DFT results

hybrid DFT (HSE06) run on cubic Li3Bi (Fm-3m) finished: computed band gap Eg = 0.75 eV [observed: band gap = 0.7 eV (thermal gap)]